Simulation summary

With DFT-r2SCAN, we obtain for GaCuNiMn (F-43m) an absorption cross section per unit volume of a small sphere in water from 400 to 700 nm of 22 μm²/μm³ and an absorption cross section per unit volume of a small sphere in water from 700 to 1350 nm of 6.9 μm²/μm³. With DFT-r2SCAN, we obtain for Ga3IrMg2 (P63/mmc) an optical dielectric constant (real part, 633 nm) of 5.2 and an imaginary dielectric function ε_2(633 nm) of 20. Calculations on MnCd2Se3 (Cc) with r2SCAN+rVV10 yield a m_h* along b of 1.0 mₑ, an a-axis hole effective mass of 1.3 mₑ and an effective mass of holes along c* of 4.1 mₑ. Calculations on TlEuMo2O8 (P4/nnc) with DFT-r2SCAN yield a ⟨q_Bader⟩(Tl) of 0.84 e, a ⟨q_Bader⟩(Eu) of 2.23 e, a ⟨q_Bader⟩(Mo) of 2.73 e and a ⟨q_Bader⟩(O) of -1.07 e.